DFT results

Task: estimate the r2SCAN result for Pt on Ni's site in NiAl (space group Pm-3m) (rich limits set by the pure elements or spontaneous vacancies, ignoring other compounds) (remark: not checked against measurements).
Answer: solution energy (Ni-rich, Pt from bulk Pt) -0.57 eV and solution energy (Al-rich, Pt from bulk Pt) -1.62 eV

Task: estimate the transition-state theory on RPBE with PBEsol's prefactor result for a lone Ru adatom on 3% biaxially compressed Rh(111) (remark: not checked against measurements).
Answer: rate per path of hopping in the easiest direction (25 °C) 1.7e+10 s⁻¹ and rate per path of hopping in the easiest direction (100 °C) 4.6e+10 s⁻¹

Q: What does PBEsol ΔSCF on r2SCAN+rVV10 geometries give for a surface Hf atom (bonded to 6 O, and to N of the adsorbate; 1.8 Å below the adsorbate-free surface's top heavy atom) beside intact adsorbed 1,2,4-triazole on hydroxylated monoclinic HfO2 (-111) facet with 2.3 terminal OH and 2.3 μ-OH groups per nm² (surface coverage 0.76 nm⁻²) (remark: its lab check passed, but had no case like this; its calibration, in a metal, may not carry over; less sure for a transition metal in a compound)?
A: The core-level Hf 4f7/2 binding energy (from the vacuum level of the adsorbate-free surface, calibrated to one measured line) is 21.08 eV.

Q: What does rev-vdW-DF2 give for surface-bound SiC on silicon-terminated Mo3Si(110) (remark: this method missed its lab check)?
A: The formation energy (against CH4(g), SiH4(g) and H2(g)) is 1.39 eV.

Task: estimate the PBEsol (partly with r2SCAN force constants) + T-matrix and Boltzmann transport result for Mg-site Ga in magnesia (MgO) (space group Fm-3m, no. 225) (charge state +1, free-carrier scattering neglected, defect concentration 1 × 10²⁰ cm⁻³) (remark: the same calculation in r2SCAN missed its lab check on dopants that give free carriers; the defect's scattering is probably a little low).
Answer: lattice thermal conductivity at 300 K (with only the defect's force-constant change) 50.9 W/(m K)

Q: What does r2SCAN+rVV10 give for cluster of 5 Pt atoms on Pt(111) (most stable structure located, not reacted with the substrate) (remark: this method missed its lab check; the program warned about an electronic state)?
A: The binding energy per atom against isolated adatoms (positive if bound) is 0.46 eV, the energy to detach one atom as an isolated adatom is 0.84 eV, the energy per atom relative to the bulk metal is 0.80 eV, the binding energy per atom against free atoms (positive if bound) is 5.31 eV and the energy to split into adsorbed clusters of 3 and 2 atoms is 0.95 eV.

Task: estimate the ωB97X-D3(BJ) result for gaseous SeS⁻ (doublet, anion of: selenium monosulfide).
Answer: Hirshfeld charge on the Se atom -0.49 e, Hirshfeld charge on the S atom -0.51 e, Hirshfeld spin population on the Se atom 0.53 and Hirshfeld spin population on the S atom 0.47

Q: What does transition-state theory on ωB97M-V//r2SCAN+rVV10 give for the reaction C5H13O2Si* + H* → C3H8 + C2H6O2Si* at a full inhibitor layer of trimethoxy(propyl)silane (bound by Si(nPr)(OMe)3 + H* → SiC5H13O2* + CH4O; 1.6 per nm²) on non-crystalline Ta2O5 with 4.7 surface OH groups per square nanometer (cell footprint 1.27 nm²) (remark: r2SCAN+rVV10 missed its lab check on layers' densities and losses; one patch of a glass that a learned potential made; the loss may only thin the layer; the slab has a lower form; with estimated vibrations)?
A: The log10 of the net rate per site in s⁻¹, ignoring competing reactions (150 °C) is -10.1, the log10 of the net rate per site in s⁻¹, ignoring competing reactions (250 °C) is -5.7, the log10 of the net rate per site in s⁻¹, ignoring competing reactions (350 °C) is -2.6 and the log10 of the net rate per site in s⁻¹, ignoring competing reactions (450 °C) is -0.4.